When a substitutional Nb impurity at the Ti site (NbTi) in As4 Hf3 Ti1 (space group P3m1, No. 156) (1 in 4) is calculated with r2SCAN meta-GGA, the density of electronic states g(E) within roughly 0.4 eV on either side of the Fermi level is 0.364 states/eV per atom.

When a substitutional Ge impurity at the Pt site (GePt) in Pt2 Sn3 (space group P63/mmc, No. 194) (6.25% Ge) is calculated with r2SCAN meta-GGA, the a-axis length is 4.403 Å, the unit-cell edge length c is 13.01 Å, the ⟨d⟩ from the doped site to its 8 NNs is 2.889 Å and the relative change in volume per atom is 1.159 %.

When Al1 Au1 Ta2 (space group P4mm, No. 99) is calculated with HSE06 hybrid DFT (remark: doubtful: it includes the strain energy of another functional's geometry), the formation enthalpy is -0.20 eV per atom.

When the (110) face of Ag2 Bi1 Sb1 Se4 (space group Imma, No. 74) (8.6 Å film) is calculated with PET-MAD-S 1.6 (machine-learned potential), the E_surf is 0.26 J m-2.

When a neutral Ca-on-Sn antisite (CaSn) in Ca2 Sn1 Zn1 (space group P4/mmm, No. 123) (32-atom cell) is calculated with r2SCAN meta-GGA, the mean radial shift ⟨Δr⟩ of the defect's first neighbours (negative if inward) is 0.143 Å and the max. displacement of host atoms is 0.283 Å.

When B2 C1 Pt2 Y1 (space group I4/mmm, No. 139) is calculated with PET-OMat-S (machine-learned potential), the bulk modulus is 205 GPa.

We ran rVV10 on a neutral Cu interstitial defect (Cu_i) in Hf1 Pt2 S10 Sn2 (space group P3m1, No. 156) (45-atom cell) (remark: doubtful) and found that its total magnetic moment per cell is 0.292 μB and its maximum atom-resolved spin moment is 0.025 μB.

When a neutral S-on-Mo antisite (site 1 of 2) in WMo2SnS8 (space group P3m1) (36-atom cell, from the pure elements) is calculated with HSE06 hybrid DFT (remark: doubtful: it includes the strain energy of another functional's geometry), the formation energy is 5.79 eV.

We ran HSE06 hybrid DFT on Ta4 W3 (space group R-3m, No. 166) and found that its density of electronic states g(E) within roughly 0.4 eV on either side of the Fermi level is 0.690 states/eV per atom.

We ran AM05 on the (110) face of O8 Ru3 Sr2 (space group C2/m, No. 12) (10.8 Å film) and found that its density of electronic states g(E) within roughly 0.2 eV on either side of the Fermi level is 0.717 states/eV per atom, its spin polarization around the Fermi energy is -6.65 % and its maximum atom-resolved spin moment is 0.579 μB.

When the (110) face of Au1 C2 Rb1 (space group P4/mmm, No. 123) (6.3 Å film) is calculated with DFT (PBEsol), the electron affinity is 2.59 eV.

We ran PET-MAD-S 1.6 (machine-learned potential) on a substitutional Ag impurity at the Nb site (AgNb) (12-fold site) in B4 Nb3 (space group C2/m, No. 12) (1 in 15) and found that its energy of substitution is 5.08 eV.